Computed values

r²SCAN gives an O atom (bonded to 3 In and 1 Ga; 2.94 Å from the defect) at an O vacancy holding one H (charge +1; as H on metal; the missing O was bonded to 4 In; nearest metals In at 2.1 Å, In at 2.1 Å, In at 2.4 Å, In at 2.5 Å and Ga at 3.4 Å) in a-InGaO (In:Ga = 2:1) (remark: not checked against measurements; a learned potential made the glass; without the cell's charged background, about 0.2 eV higher per unit of positive charge; with the core hole its sign may differ) an O 1s BE shift (initial state only) vs. mean O BE of the defect-free film of 0.49 eV and an initial-state O 1s core-level shift (CLS) from the same atom's binding energy in the pristine structure of 0.22 eV.
r²SCAN gives a sulfur substitutional on oxygen complexed with a titanium substitutional on hafnium in monoclinic hafnium dioxide (space group #14) (lowest-energy structure taken separately for each charge) (remark: its two charges lie on unlike sites or axes; not checked against measurements) a trap level Et − Ev (2−/−) of 4.34 eV, a dε(-1/-2)/dP, referenced to the VBM of -6 meV/GPa and a pressure coefficient of the energy separation from the (-1/-2) level up to the CBM of 12 meV/GPa.
HSE gives oxygen vacancy near the a-ZrO₂/a-SiO₂ interface (3-coordinated site (all Zr) in amorphous ZrO₂, 1.3 Å away from interface 2) (remark: one site in one model; one charge is only metastable; the glass itself may hold the carrier; the defect moves or rebonds away from this site; a nearby site is lower; a lower state of another sort isn't counted; a lower structure may be missing; this method missed its lab check) an ε(+2/+1) − E_VBM, a-ZrO₂ of 5.40 eV, an Ec − E(+2/+1), amorphous ZrO₂ of -0.33 eV, an ε(+2/+1) − E_VBM, a-SiO₂ of 5.88 eV and an Ec − E(+2/+1), amorphous SiO₂ of 1.60 eV.
PBEsol ΔSCF on r2SCAN+rVV10 geometries predicts that a C atom (bonded to N and 3 C; C-N 1.49 Å, C-C 1.53 Å) of intact adsorbed SiH2(NHtBu)2 on clean (010) face of orthorhombic NiSi (Pnma, shortest axis b) (coverage = 0.44/nm2) (remark: not checked against measurements; the thin slab distorts; the surface is metastable, as it has a lower form) has a core-level C 1s binding-energy shift (relative to C bonded to N and 3 C in gaseous SiH2(NHtBu)2, after adding the adsorbate-free surface's work function) of -0.20 eV.